Within r²SCAN with HSE06 band edges, N(As) in luzonite AlGa₃As₄ (ordered alloy, at the chemical-potential limit that minimizes the defect formation energy, μ_N = -2.01 eV and μ_As = 0 eV referenced to the elements) (remark: not checked against measurements) is found to have a formation energy with Fermi level at valence band top (charge 0) of 3.03 eV and a formation energy with Fermi level in mid gap of 3.03 eV. Bi(Ti) in tetragonal perovskite TiBaO₃ (under the most favourable growth conditions for the dopant, Δμ_Bi = -1.72 eV and Δμ_Ti = -8.8 eV relative to the elemental phases) was studied in r²SCAN with HSE06 band edges (remark: the perfect host is probably unstable at 0 K; not checked against measurements), where its formation energy with Fermi level at valence band top (charge +1) equals -1.00 eV, its formation energy with Fermi level at valence band top (charge 0) equals 1.04 eV, its formation energy with Fermi level at valence band top (charge -1) equals 2.73 eV and its formation energy with Fermi level in mid gap equals 0.66 eV. Interstitial Cr in Ge4SeS3 (P-1) (an ordered alloy, in the growth that favours it most, with chemical potentials relative to the elements of -1.76 eV for Cr) was studied in r²SCAN+rVV10 with HSE06 band edges (remark: a lower state may be missing; an unsure finite-size correction; not checked against measurements), where its formation energy with Fermi level at valence band top (charge +4) equals 1.77 eV. Bi on Al's site in Al2SbAs (P-4m2) (an ordered alloy, in the growth that favours it most, with chemical potentials relative to the elements of 0 eV for Bi and -0.45 eV for Al) was studied in r²SCAN+rVV10 with HSE06 band edges (remark: not checked against measurements), where its formation energy with Fermi level at valence band top (charge +2) equals 0.81 eV, its formation energy with Fermi level at valence band top (charge +1) equals 0.94 eV, its formation energy with Fermi level at valence band top (charge 0) equals 1.54 eV and its formation energy with Fermi level in mid gap equals 1.54 eV. Within r²SCAN with HSE06 band edges, Nb(Y) in trigonal YOF (under the most favourable growth conditions for the dopant, Δμ_Nb = 0 eV and Δμ_Y = -3.25 eV relative to the elemental phases) (remark: the defect may not keep this charge in a larger cell; an unsure finite-size correction; not checked against measurements) is found to have a formation energy with Fermi level at valence band top (charge -4) of 27.02 eV. Within r²SCAN with HSE06 band edges, Re(Zr) in monoclinic ZrO₂ (P2₁/c, No. 14) (under the most favourable growth conditions for the dopant, Δμ_Re = 0 eV and Δμ_Zr = -6.31 eV relative to the elemental phases) (remark: not checked against measurements) is found to have a formation energy with Fermi level at valence band top (charge -2) of 10.65 eV. Rh(Zn) in Zn₇MgSe₈ (F-43m, No. 216) (chemically ordered alloy, 4b position with a first shell of 4 Se at a mean radius of 2.47 Å, growth most favourable to this defect, μ − μ_element = -0.02 eV for Rh and -0.85 eV for Zn) was studied in r²SCAN with HSE06 band edges (remark: the defect may not keep this charge in a larger cell; not checked against measurements), where its formation energy with Fermi level at valence band top (charge +3) equals 1.13 eV. Within r²SCAN with HSE06 band edges, Coᵢ in Al₃InP₄ (P-43m, No. 215) (ordered phase of the alloy, optimal growth conditions for incorporation, Co chemical potential -0.33 eV relative to its elemental reference) (remark: a lower state may be missing; not checked against measurements) is found to have a formation energy with Fermi level at valence band top (charge +2) of 0.25 eV, a formation energy with Fermi level at valence band top (charge +1) of 0.66 eV, a formation energy with Fermi level at valence band top (charge 0) of 2.27 eV, a formation energy with Fermi level at valence band top (charge -1) of 4.40 eV and a formation energy with Fermi level in mid gap of 1.86 eV. Within r²SCAN with HSE06 band edges, Sc(Al) in Al₃InAs₄ (P-43m, No. 215) (ordered alloy, at the chemical-potential limit that minimizes the defect formation energy, μ_Sc = -3.19 eV and μ_Al = -1.25 eV referenced to the elements) (remark: not checked against measurements) is found to have a formation energy with Fermi level at valence band top (charge 0) of 1.34 eV, a formation energy with Fermi level at valence band top (charge -1) of 3.73 eV and a formation energy with Fermi level in mid gap of 1.34 eV. Within r²SCAN+rVV10 with HSE06 band edges, Er(Bi) in rhombohedral Bi₂Te₃ (R-3m, No. 166) (μ_Er − μ_Er(elemental) = 0 eV, μ_Bi − μ_Bi(elemental) = 0 eV) (remark: the guest's 4f shell is frozen; not checked against measurements) is found to have a formation energy with Fermi level at valence band top (charge +2) of -2.33 eV, a formation energy with Fermi level at valence band top (charge 0) of -3.19 eV and a formation energy with Fermi level in mid gap of -3.19 eV. Within r²SCAN+rVV10 with HSE06 band edges, Ni(Mg) in ZnMgSe₂ (P-4m2, No. 115) (ordered alloy, at the chemical-potential limit that minimizes the defect formation energy, μ_Ni = 0 eV and μ_Mg = -2.2 eV referenced to the elements) (remark: not checked against measurements) is found to have a formation energy with Fermi level at valence band top (charge +1) of 0.00 eV, a formation energy with Fermi level at valence band top (charge 0) of 0.54 eV, a formation energy with Fermi level at valence band top (charge -1) of 2.82 eV, a formation energy with Fermi level at valence band top (charge -2) of 6.57 eV and a formation energy with Fermi level in mid gap of 0.54 eV. Ta(Mg) in CdMg₃Te₄ (P-43m, No. 215) (ordered alloy, at the chemical-potential limit that minimizes the defect formation energy, μ_Ta = -0.09 eV and μ_Mg = -1.42 eV referenced to the elements) was studied in r²SCAN+rVV10 with HSE06 band edges (remark: an unsure finite-size correction; not checked against measurements), where its formation energy with Fermi level at valence band top (charge +3) equals -0.09 eV. Pd(B) in zinc-blende BN (under the most favourable growth conditions for the dopant, Δμ_Pd = 0 eV and Δμ_B = -1.6 eV relative to the elemental phases) was studied in r²SCAN with HSE06 band edges (remark: not converged with the cell's size; an unsure finite-size correction; not checked against measurements), where its formation energy with Fermi level at valence band top (charge +3) equals 8.41 eV, its formation energy with Fermi level at valence band top (charge +2) equals 8.05 eV and its formation energy with Fermi level at valence band top (charge -3) equals 24.30 eV. Within DFT-HSE06, Mgᵢ in Zn₄SeS₃ (P-43m, No. 215) (atomically ordered alloy, each species in equilibrium with its pure elemental phase) (remark: a lower state may be missing; the guest may have taken a host atom's site; not checked against measurements) is found to have a formation energy with Fermi level at valence band top (charge 0) of 2.77 eV. Wᵢ in α-Sb₂Te₃ (at the chemical-potential limit giving the lowest formation energy, Δμ(W) = 0 eV (elemental reference)) was studied in r²SCAN+rVV10 with HSE06 band edges (remark: an unsure finite-size correction; a lower state may be missing; not checked against measurements), where its formation energy with Fermi level at valence band top (charge +1) equals 3.10 eV, its formation energy with Fermi level at valence band top (charge 0) equals 2.88 eV and its formation energy with Fermi level at valence band top (charge -1) equals 3.39 eV. Pdᵢ in AlGa₃P₄ (P-43m, No. 215) (ordered phase of the alloy, optimal growth conditions for incorporation, Pd chemical potential -0.74 eV relative to its elemental reference) was studied in r²SCAN with HSE06 band edges (remark: a lower state may be missing; the defect may not keep this charge in a larger cell; not checked against measurements), where its formation energy with Fermi level at valence band top (charge +2) equals 2.10 eV.